Relaxed structures from a DFT study of a free-standing (101) film of 6 cation layers cut from rutile (P42/mnm) GeO2; 2×1 cell, with 2 NH3 taken up on each face per 46 Å² cell

They can include metastable forms, forms that only their symmetry keeps from distorting, and reference structures, such as a clean host or a free molecule. Many lattices were held, and may come from another functional. Learned potentials proposed many of the starting structures, and made any amorphous part.

A film (24 Ge, 12 H, 4 N and 48 O atoms), relaxed in r2SCAN+rVV10:
88
Lattice="8.8083 0 0 0 5.2593 0 0 0 31" pbc="T T F"
H 2.294 0.098 6.977
H 0.961 4.463 7.414
H 0.951 0.936 7.492
N 1.489 0.063 7.596
H 7.668 4.124 7.685
O 0.837 2.674 7.797
H 1.784 2.839 8.037
H 6.552 3.09 8.304
N 7.262 3.774 8.547
O 3.656 1.08 8.697
O 7.787 1.083 8.709
O 3.151 3.674 8.706
Ge 8.766 2.486 9.395
Ge 2.349 5.187 9.39
Ge 4.165 2.5 9.607
Ge 6.659 5.241 9.595
O 0.816 4.098 10.128
O 1.362 1.438 10.169
O 5.697 1.493 10.215
O 5.25 4.081 10.208
O 7.919 2.672 11.104
O 3.05 0.021 11.157
O 7.441 0.04 11.219
O 3.505 2.66 11.264
Ge 0.025 4.141 11.835
Ge 2.142 1.496 11.887
Ge 6.585 1.58 11.902
Ge 4.404 4.2 11.899
O 0.834 0.389 12.611
O 5.24 0.442 12.631
O 1.315 3.019 12.615
O 5.74 3.068 12.632
O 7.951 4.221 13.546
O 3.013 1.588 13.574
O 7.448 1.614 13.558
O 3.536 4.24 13.567
Ge 4.377 0.491 14.305
Ge 8.781 0.459 14.287
Ge 2.187 3.105 14.294
Ge 6.605 3.12 14.303
O 0.831 1.974 15.019
O 5.238 1.995 15.031
O 1.329 4.61 15.027
O 5.741 4.623 15.023
O 7.937 0.537 15.965
O 3.537 0.552 15.981
O 3.03 3.182 15.973
O 7.443 3.172 15.975
Ge 8.807 2.034 16.692
Ge 4.387 2.063 16.709
Ge 2.175 4.695 16.706
Ge 6.577 4.676 16.698
O 1.343 0.933 17.449
O 5.739 0.927 17.435
O 0.843 3.542 17.438
O 5.213 3.578 17.428
O 3.514 2.143 18.385
O 7.943 2.09 18.365
O 7.442 4.72 18.368
O 3.033 4.77 18.387
Ge 6.605 0.963 19.102
Ge 8.787 3.579 19.094
Ge 4.342 3.666 19.114
Ge 2.225 1.018 19.161
O 5.706 2.503 19.735
O 0.834 5.119 19.779
O 5.251 5.141 19.843
O 1.311 2.488 19.893
O 7.45 1.081 20.791
O 3.562 3.724 20.832
O 7.898 3.668 20.782
O 3.016 1.063 20.871
Ge 6.365 2.662 21.392
Ge 0.05 5.178 21.403
Ge 2.157 2.674 21.603
Ge 4.549 5.234 21.609
O 5.35 1.488 22.294
O 1.179 4.077 22.289
O 5.857 4.082 22.302
N 0.654 1.386 22.451
H 8.753 2.069 22.694
H 3.983 2.323 22.962
O 3.036 2.487 23.202
H 1.06 1.035 23.313
N 3.689 5.099 23.403
H 3.149 4.226 23.507
H 3.161 0.699 23.586
H 4.493 5.063 24.023

A film (24 Ge, 12 H, 4 N and 48 O atoms), relaxed in r2SCAN+rVV10:
88
Lattice="8.8083 0 0 0 5.2593 0 0 0 30.6" pbc="T T F"
H 8.69 2.529 6.995
H 1.347 1.932 7.464
H 1.012 3.663 7.482
N 0.671 2.688 7.614
O 1.302 0.031 7.814
H 2.937 3.306 7.806
H 0.361 0.231 8.072
H 4.077 4.441 8.119
N 3.426 3.788 8.552
O 7.82 1.038 8.733
O 3.577 1.145 8.702
O 7.32 3.708 8.703
Ge 2.232 0.018 9.393
Ge 8.611 2.564 9.415
Ge 4.336 2.452 9.629
Ge 6.788 5.115 9.623
O 5.751 1.43 10.23
O 1.307 1.493 10.178
O 0.845 4.079 10.168
O 5.285 4.085 10.246
O 3.045 0.049 11.132
O 3.502 2.691 11.206
O 7.924 2.671 11.175
O 7.487 0.038 11.272
Ge 2.144 1.521 11.874
Ge 6.599 1.566 11.933
Ge 0.051 4.142 11.886
Ge 4.399 4.209 11.898
O 0.862 0.396 12.642
O 5.248 0.437 12.642
O 1.338 3.026 12.638
O 5.733 3.058 12.652
O 3.041 1.603 13.563
O 7.455 1.612 13.591
O 3.537 4.248 13.566
O 7.97 4.222 13.583
Ge 4.383 0.491 14.313
Ge 8.801 0.467 14.317
Ge 2.207 3.099 14.31
Ge 6.607 3.124 14.32
O 0.851 1.978 15.045
O 5.249 1.989 15.047
O 1.349 4.605 15.044
O 5.743 4.625 15.046
O 3.543 0.542 15.989
O 7.951 0.554 15.99
O 3.054 3.169 15.985
O 7.45 3.188 15.994
Ge 4.407 2.039 16.722
Ge 0.001 2.065 16.717
Ge 2.191 4.665 16.72
Ge 6.593 4.699 16.721
O 1.338 0.916 17.453
O 5.761 0.938 17.462
O 5.255 3.55 17.455
O 0.835 3.564 17.459
O 3.538 2.098 18.393
O 7.944 2.137 18.392
O 3.055 4.727 18.393
O 7.459 4.768 18.394
Ge 2.18 0.953 19.119
Ge 4.413 3.583 19.121
Ge 8.747 3.653 19.15
Ge 6.657 1.024 19.152
O 1.298 2.486 19.799
O 5.296 5.116 19.8
O 5.752 2.489 19.884
O 0.842 5.118 19.883
O 3.042 1.09 20.796
O 3.55 3.719 20.796
O 7.469 1.047 20.861
O 7.933 3.676 20.86
Ge 4.499 0.116 21.387
Ge 2.094 2.745 21.387
Ge 6.534 2.536 21.658
Ge 0.058 5.165 21.658
O 5.135 1.477 22.312
O 1.457 4.106 22.312
N 1.085 1.472 22.427
N 5.507 4.103 22.427
H 0.379 2.023 22.938
H 6.213 4.653 22.939
H 1.654 0.965 23.101
H 4.938 3.595 23.101
O 7.442 2.491 23.252
O 7.958 5.121 23.252
H 7.355 1.589 23.605
H 8.044 4.218 23.605

A film (24 Ge, 12 H, 4 N and 48 O atoms), relaxed in r2SCAN+rVV10:
88
Lattice="8.8083 0 0 0 5.2593 0 0 0 31" pbc="T T F"
H 4.304 2.727 6.977
H 5.635 1.83 7.412
H 5.649 3.563 7.491
N 5.109 2.691 7.595
H 7.736 1.496 7.687
O 5.762 0.043 7.798
H 4.815 0.207 8.037
H 0.044 0.461 8.304
N 8.143 1.145 8.549
O 3.447 1.042 8.706
O 2.942 3.707 8.697
O 7.62 3.713 8.711
Ge 4.25 2.555 9.39
Ge 6.641 5.116 9.396
Ge 8.748 2.611 9.597
Ge 2.434 5.128 9.607
O 5.781 1.468 10.129
O 1.348 1.45 10.208
O 0.901 4.121 10.218
O 5.236 4.066 10.168
O 7.486 0.043 11.106
O 3.547 2.649 11.157
O 7.963 2.67 11.221
O 3.092 0.028 11.264
Ge 6.571 1.512 11.838
Ge 2.193 1.568 11.898
Ge 4.456 4.124 11.886
Ge 0.01 4.21 11.906
O 0.856 0.439 12.634
O 5.282 0.388 12.614
O 5.763 3.019 12.614
O 1.354 3.069 12.633
O 7.454 1.597 13.55
O 3.058 1.605 13.565
O 3.582 4.213 13.572
O 7.953 4.247 13.56
Ge 4.408 0.468 14.29
Ge 8.8 0.495 14.305
Ge 2.218 3.115 14.304
Ge 6.621 3.093 14.295
O 0.86 1.991 15.036
O 5.259 1.977 15.021
O 1.351 4.618 15.029
O 5.764 4.607 15.024
O 3.556 0.535 15.97
O 7.962 0.557 15.976
O 3.055 3.169 15.977
O 7.468 3.182 15.97
Ge 4.415 2.035 16.698
Ge 0.014 2.064 16.71
Ge 2.193 4.672 16.703
Ge 6.606 4.691 16.699
O 5.777 0.938 17.434
O 5.262 3.548 17.426
O 1.345 0.914 17.451
O 0.848 3.56 17.455
O 3.54 2.103 18.366
O 7.952 2.136 18.38
O 3.055 4.725 18.375
O 7.476 4.765 18.375
Ge 2.205 0.953 19.119
Ge 6.665 1.02 19.132
Ge 4.405 3.596 19.085
Ge 8.758 3.642 19.143
O 5.294 5.124 19.746
O 1.308 2.471 19.81
O 5.731 2.491 19.842
O 0.851 5.113 19.885
O 3.091 1.076 20.771
O 7.459 1.083 20.85
O 3.558 3.731 20.787
O 7.922 3.669 20.839
Ge 4.593 0.047 21.394
Ge 2.143 2.711 21.387
Ge 6.417 2.599 21.602
Ge 0.039 5.144 21.624
O 5.126 1.455 22.313
O 1.384 4.018 22.314
O 5.626 4.125 22.284
N 1.232 1.375 22.464
H 1.884 0.722 22.897
H 6.977 4.932 22.946
H 0.744 1.856 23.211
O 7.917 5.132 23.203
N 7.286 2.475 23.403
H 7.627 1.5 23.535
H 7.962 3.231 23.552
H 6.497 2.634 24.023

A film (24 Ge, 12 H, 4 N and 48 O atoms), relaxed in r2SCAN+rVV10:
88
Lattice="8.8083 0 0 0 5.2593 0 0 0 30.9" pbc="T T F"
H 1.87 0.66 7.015
H 6.275 0.659 7.014
H 1.309 4.363 7.174
H 5.715 4.363 7.175
N 1.348 0.02 7.605
N 5.753 0.02 7.605
H 0.384 0.39 7.851
H 4.788 0.39 7.85
O 3.606 1.134 8.557
O 8.01 1.136 8.558
O 3.231 3.708 8.554
O 7.636 3.71 8.555
Ge 2.381 5.146 9.3
Ge 6.786 5.148 9.301
Ge 4.263 2.533 9.47
Ge 8.667 2.534 9.471
O 1.377 1.466 10.03
O 5.782 1.466 10.031
O 5.331 4.05 10.078
O 0.927 4.05 10.079
O 3.105 0.044 11.025
O 7.509 0.046 11.026
O 3.548 2.668 11.113
O 7.952 2.669 11.114
Ge 2.184 1.526 11.749
Ge 6.59 1.528 11.752
Ge 0.058 4.186 11.761
Ge 4.463 4.185 11.759
O 0.877 0.42 12.498
O 5.282 0.418 12.498
O 1.357 3.037 12.507
O 5.763 3.038 12.509
O 3.058 1.592 13.438
O 7.465 1.597 13.44
O 3.574 4.237 13.429
O 7.977 4.243 13.432
Ge 0.003 0.484 14.182
Ge 4.405 0.477 14.176
Ge 2.227 3.103 14.169
Ge 6.632 3.109 14.173
O 0.863 1.985 14.91
O 5.271 1.98 14.902
O 1.367 4.614 14.895
O 5.765 4.614 14.905
O 3.07 3.169 15.845
O 7.469 3.184 15.849
O 3.566 0.537 15.851
O 7.968 0.551 15.856
Ge 4.432 2.038 16.573
Ge 0.014 2.059 16.586
Ge 2.204 4.672 16.571
Ge 6.608 4.695 16.583
O 1.364 0.921 17.313
O 5.776 0.933 17.328
O 5.278 3.542 17.319
O 0.842 3.573 17.304
O 3.567 2.09 18.245
O 3.07 4.716 18.246
O 7.948 2.144 18.259
O 7.47 4.771 18.26
Ge 2.232 0.959 18.981
Ge 6.659 1.017 19.034
Ge 4.412 3.577 18.976
Ge 8.778 3.665 18.99
O 1.334 2.499 19.615
O 0.882 5.137 19.724
O 5.272 5.113 19.66
O 5.742 2.483 19.772
O 3.085 1.079 20.669
O 7.455 1.061 20.736
O 3.521 3.668 20.67
O 7.993 3.723 20.698
Ge 1.989 2.66 21.274
Ge 4.486 5.18 21.281
Ge 6.607 2.661 21.476
Ge 0.177 5.233 21.492
O 0.989 1.478 22.173
O 1.462 4.071 22.192
O 5.611 4.064 22.167
N 5.103 1.382 22.331
H 4.397 2.071 22.567
H 8.444 2.405 22.823
O 7.493 2.506 23.066
H 7.158 4.57 23.145
H 5.509 1.042 23.198
N 8.009 5.137 23.221
H 7.773 0.85 23.474
H 8.641 4.705 23.886

A film (24 Ge, 12 H, 4 N and 48 O atoms), relaxed in r2SCAN+rVV10:
88
Lattice="8.8083 0 0 0 5.2593 0 0 0 30.9" pbc="T T F"
H 0.345 3.289 7.008
H 4.749 3.285 7.007
H 0.902 1.732 7.168
H 5.312 1.729 7.17
N 0.865 2.648 7.598
N 5.271 2.646 7.598
H 1.831 3.016 7.844
H 6.235 3.018 7.845
O 3.388 1.076 8.548
O 7.791 1.078 8.549
O 3.012 3.762 8.55
O 7.416 3.764 8.551
Ge 4.238 2.515 9.293
Ge 8.641 2.517 9.294
Ge 2.355 5.161 9.463
Ge 6.759 5.163 9.464
O 0.836 4.094 10.024
O 5.24 4.093 10.023
O 1.287 1.419 10.07
O 5.691 1.419 10.072
O 3.514 2.671 11.018
O 7.918 2.673 11.02
O 3.069 0.036 11.106
O 7.474 0.037 11.107
Ge 0.028 4.155 11.745
Ge 4.434 4.153 11.743
Ge 2.155 1.553 11.752
Ge 6.56 1.555 11.755
O 0.854 0.408 12.5
O 5.26 0.406 12.5
O 1.336 3.047 12.491
O 5.741 3.048 12.493
O 3.042 1.606 13.423
O 7.448 1.611 13.426
O 3.559 4.219 13.43
O 7.961 4.226 13.434
Ge 4.389 0.473 14.16
Ge 8.795 0.479 14.165
Ge 2.211 3.106 14.173
Ge 6.616 3.113 14.177
O 0.846 1.987 14.897
O 5.253 1.981 14.891
O 1.351 4.614 14.893
O 5.75 4.615 14.903
O 3.55 0.539 15.837
O 7.953 0.552 15.844
O 3.053 3.167 15.847
O 7.452 3.183 15.851
Ge 4.417 2.037 16.565
Ge 0 2.06 16.578
Ge 2.19 4.673 16.567
Ge 6.594 4.698 16.579
O 1.349 0.925 17.304
O 5.763 0.937 17.321
O 5.262 3.545 17.311
O 0.825 3.575 17.298
O 3.554 2.091 18.238
O 3.053 4.721 18.239
O 7.935 2.142 18.256
O 7.453 4.772 18.257
Ge 2.215 0.964 18.972
Ge 6.645 1.021 19.033
Ge 4.398 3.581 18.966
Ge 8.761 3.666 18.985
O 1.317 2.504 19.607
O 5.253 5.122 19.65
O 0.861 5.143 19.714
O 5.731 2.49 19.765
O 3.06 1.082 20.663
O 7.436 1.065 20.743
O 3.509 3.67 20.654
O 7.981 3.726 20.702
Ge 1.974 2.665 21.264
Ge 4.469 5.182 21.274
Ge 6.575 2.678 21.475
Ge 0.158 5.238 21.48
O 0.961 1.492 22.165
O 1.466 4.086 22.174
O 5.598 4.082 22.161
N 5.073 1.39 22.321
H 4.363 2.074 22.565
H 8.402 2.326 22.833
O 7.455 2.49 23.073
H 5.479 1.04 23.183
N 8.108 5.102 23.275
H 7.57 4.229 23.379
H 7.581 0.702 23.459
H 0.105 5.066 23.893
